First-principles data

r²SCAN run on Si dangling bond (backed by three O) with added H near the interface of SiO2 on Si(001) (model 4), d_int = 3.3 Å (in a-SiO₂, from interface #1) (remark: one site in one model; shallow levels aren't counted; a lower structure may be missing) finished: charge state stable for all Fermi levels in the Si band gap = 0.00 e